When YIn2Sn (P4/mmm) is calculated with r²SCAN, the density is 7.24 g/cm³, the energy above competing phases is 12 meV/atom, the cohesive energy is 3.54 eV/atom and the states at Fermi level is 0.42 per eV per atom.